r2SCAN+rVV10//rev-vdW-DF2 predicts that the reaction Hf(CH3OH)(MeCp)2N* → Hf(MeCp)2N* + CH3OH* on Hf/N-terminated HfN(100) (remark: the same calculation in rev-vdW-DF2 missed its lab check) has an activation energy from the adsorbed reactant of 0.08 eV.
r2SCAN ΔSCF on r2SCAN+rVV10 geometries predicts that a Co atom (in C2CoNO3; bonded to N and 2 C, and to O of the surface) of the adsorbed product of the step Co(CO)3(NO) → Co(CO)2(NO)* + CO on α-cristobalite SiO2(101) with 4.9 single silanols per nm² (coverage 0.61 per nm²) (remark: its lab check passed, but had no case like this; its calibration, in a metal, may not carry over; the product may have lower forms; less sure for a transition metal in a compound) has a Co 2p3/2 binding energy (referenced to the vacuum level of the adsorbate-free surface, calibrated to one measured line) of 786.38 eV.
r2SCAN+rVV10 gives a surface Hf atom (bonded to 5 O and H; 0.9 Å below the adsorbate-free surface's top heavy atom; one of 2 alike) beside reacted GeH4 (split into GeH3 (on O) and H (on Hf)) on clean monoclinic HfO2(001) surface (surface coverage 0.95 nm⁻²) (remark: the surface is metastable, as it has a lower form; other products may be lower) a Hf-O bond length (min) of 2.02 angstrom, a longest Hf–O bond of 2.24 angstrom and a length of the Hf–H bond of 2.13 angstrom.
RPBE gives H diffusion along the (21-31) twin boundary in hcp Ru (remark: the same calculation in r2SCAN missed its lab check) a diffusion barrier of interstitial H along [-12-1-3] of 0.16 eV and a migration barrier of the interstitial H (in the plane, perpendicular to [-12-1-3]) of 0.63 eV.
RPBE//r2SCAN+rVV10 gives the etch step Cl(g) → Cl (on its neighbour Si), with none of the surface's bonds parted (the first reaction of Cl• near the Si-Si back bond of (*Si)2SiF2; once the site has reacted with 1 F2) on mono-F-terminated Si(100)-(2×1) (one F bonded to each dimer atom) (1.18 nm^2 surface supercell) (remark: r2SCAN+rVV10 missed its lab check on barriers; a barrierless path may exist; a lower path may exist; another bond may react more easily; its electronic state is in doubt; semilocal DFT tends to lower or remove radicals' barriers; the etchant has already bound at the start; the path was followed in a higher electronic state; the saddle may be that of another motion; without the halogen atom's spin-orbit coupling) a transition state energy with respect to the separated reactants of -0.83 eV.
r2SCAN+rVV10 on rescaled r2SCAN geometries gives F trapped at a vacancy of Ta in Ta2C in P-3m1 (F next to 3 Ta, including the vacancy's formation, F taken from HF with release of H2, removed Ta referred to the pure element) (remark: not checked against measurements) a dissolution energy neglecting zero-point vibrations of 4.45 eV and a ΔE_sol (with r2SCAN ZPE correction) of 4.40 eV.
r²SCAN predicts that the (O_i + S_Ge) complex in Ge-I (at the measured lattice, charge +2, Cs symmetry, atom: the defect's O, with 2 Ge as neighbours) has a largest principal self-force constant with all other atoms frozen of 37.7 eV/Å², a second-largest eigenvalue of the single-atom Hessian (all other atoms frozen) of 7.97 eV/Å² and an on-site force constant along the softest direction (all other atoms fixed) of 0.77 eV/Å².
HSE06 on r2SCAN geometries predicts that an In atom (neighbours O at 2.19, 2.20, 2.20, 2.29 and 2.63 Å; H at 1.76 Å; nearest metal Zn at 3.03 Å; 1.76 Å from the defect) at an O vacancy holding two H (charge 0; as two H on metals; the missing O was bonded to 2 In and 2 Zn; nearest metals In at 2.0 Å, Zn at 2.0 Å, Zn at 2.2 Å, In at 2.7 Å and Ga at 3.3 Å) in a-InGaZnO4 cooled at a rate of 3 × 10¹² K/s (remark: such values missed their lab check, which had only other elements; a learned potential made the glass) has a ¹¹⁵In NQCC (C_Q) of -343 MHz and an asymmetry parameter η of the electric field gradient tensor of 0.39.